First-principles data

| Formula | Space group | System | Functional | Remark | Result | experiment |
|---|---|---|---|---|---|---|
| Ru2LaSi2B | P4/mmm | - | BEEF-vdW | - | density of electronic states g(E) within roughly 0.2 eV on either side of the Fermi level 0.460 states/eV per atom | - |
| LiCaCoH6 | F-43m | - | PET-OMat-S+D3(BJ) (machine-learned potential) | - | ΔHf -0.49 eV atom⁻¹ | - |
| Zr3As4 | I-43d | - | DFT (PBEsol) | without LO-TO splitting | ω_max(Γ) 237 cm-1 | - |
| Pt3YP | P4mm | (001) in-plane biaxial strain of -1% | hybrid DFT (HSE06) | without LO-TO splitting | ω_max(Γ) 458 cm-1 | - |
| AlBa2 | I4/mmm | - | vdW-DF2 | without LO-TO splitting | ω_max(Γ) 143 cm-1 | - |
| InRhNiHf | F-43m | lattice fixed to that of HfRuRhIn | DFT (r2SCAN) | without LO-TO splitting | ω_max(Γ) 169 cm-1 | - |
| moganite (SiO2) | - | - | r²SCAN+D3(BJ)-ATM | doubtful: it includes the strain energy of another functional's geometry | ΔHf -3.04 eV atom⁻¹ | SiO2 (phase not stated): formation enthalpy -910.9 kJ/mol (298.15 K, solid) |
| PbTi2 | Cmcm | - | LAK | - | density of electronic states g(E) within roughly 0.2 eV on either side of the Fermi level 1.138 states/eV per atom | - |